Calculated properties

Q: What does r2SCAN give for O solute at the (11-24)[1-100] symmetrical tilt grain boundary in hcp Ru (interstitial site of lowest energy, 1 impurity atom per 0.65 nm²) (remark: this method missed its lab check)?
A: The solute trapping energy relative to an interstitial site in bulk Ru, negative if trapped is -1.96 eV.

Task: estimate the RPBE result for H at the Ru(0001)/TiN(111) coincidence interface with Ti-terminated TiN (1 solute per 1.01 nm², 16:13 surface unit cell match, twist angle 13.9°, TiN strain 0.3% and 0.3%) (remark: not checked against measurements; an idealized interface, with no sites tried inside the TiN).
Answer: minimum segregation energy over all sites, relative to an interstitial site in bulk Ru (negative if bound) -0.47 eV

Task: estimate the RPBE result for N at the coincidence interface of Ru(0001) with bcc Ta(110) (areal solute density 1/0.76 nm⁻², commensurate 6:5 surface cells, θ = 19.5°, ε(Ta) = 0.2%, -1.8%) (remark: not checked against measurements; an idealized interface, with no sites tried inside the Ta).
Answer: minimum segregation energy over all sites, relative to an interstitial site in bulk Ru (negative if bound) -3.52 eV

Task: estimate the RPBE result for B at the coincidence interface of Ru(0001) with Al-terminated α-Al2O3(0001) (1 solute per 0.76 nm², 3:1 surface unit cell match, twist angle 30°, Al2O3 strain -1.6% and -1.6%) (remark: not checked against measurements; an idealized interface, with no sites tried inside the Al2O3; the cell's two interfaces act on each other across the thin layer; a lower structure may exist).
Answer: minimum segregation energy over all sites, relative to an interstitial site in bulk Ru (negative if bound) -0.32 eV

Q: What does r2SCAN give for B at the Ru(0001)/O-terminated α-quartz SiO2(0001) coincidence interface (substituting for Ru 0.8 Å from the interface plane, towards the SiO2, one solute atom per 0.82 nm², matched at 13:4 surface cells, rotated by 13.9°, SiO2 strained by -0.9% and -0.9%) (remark: not checked against measurements; an idealized interface, with no sites tried inside the SiO2; the solute relaxes over 1 Å off that site)?
A: The solute trapping energy relative to an interstitial site in bulk Ru, negative if trapped is -1.81 eV.

Task: estimate the r2SCAN result for B at the Ru(0001)/N-terminated WC-type TaN(0001) coincidence interface (most stable interstitial site, one solute atom per 1.01 nm², matched at 16:13 surface cells, rotated by 13.9°, TaN strained by 2.2% and 2.2%) (remark: not checked against measurements; an idealized interface, with no sites tried inside the TaN).
Answer: solute trapping energy relative to an interstitial site in bulk Ru, negative if trapped -0.73 eV

Task: estimate the r2SCAN result for O at the coincidence-site interface formed by Ru(0001) and 3C-SiC(111) with Si termination (most stable interstitial site, one solute atom per 0.76 nm², matched at 4:3 surface cells, rotated by 30°, SiC strained by 1.4% and 1.4%) (remark: not checked against measurements; an idealized interface, with no sites tried inside the SiC).
Answer: solute trapping energy relative to an interstitial site in bulk Ru, negative if trapped -2.77 eV

Q: What does PBEsol give for interfacial C in the Ru(0001)/β-Si3N4(0001) coincidence-lattice supercell (1 solute per 1.58 nm², 25:3 surface unit cell match, twist angle 30°, Si3N4 strain 2.6% and 2.6%) (remark: not checked against measurements; an idealized interface, with no sites tried inside the Si3N4)?
A: The minimum segregation energy over all sites, relative to an interstitial site in bulk Ru (negative if bound) is -1.19 eV.

Q: What does r2SCAN give for O dopant at the coincidence-matched Ru(0001)–Ti(0001) heterointerface (areal solute density 1/1.01 nm⁻², commensurate 16:13 surface cells, θ = 13.9°, ε(Ti) = 2.2%, 2.2%) (remark: not checked against measurements; an idealized interface, with no sites tried inside the Ti; a lower structure may exist)?
A: The minimum segregation energy over all sites, relative to an interstitial site in bulk Ru (negative if bound) is -6.03 eV.